DFT results

DFT-LDA gives a neutral H vacancy defect (site 2 of 2) in Li3RhH4 [No. 63] (48-atom supercell, referenced to the pure elements) (remark: doubtful: it includes the strain energy of another functional's geometry) an E_f of 1.77 eV.
vdW-DF gives the (11-20) face of BaLaNO [No. 160] (d_slab = 7.5 Å) an E_vac − E_VBM of 1.73 eV.
HSE06 hybrid DFT predicts that a neutral Zn vacancy (5-fold site) in La2AgZn3Ga4 [P-4m2] (30-atom cell, from the pure elements) (remark: doubtful: it includes the strain energy of another functional's geometry) has an E_f of 1.20 eV.
HSE06 hybrid DFT predicts that the (0001) face of Sc4RhNi2 [No. 166] (d_slab = 7.2 Å) (remark: doubtful: it includes the strain energy of another functional's geometry) has a specific surface energy of 1.04 J/m^2.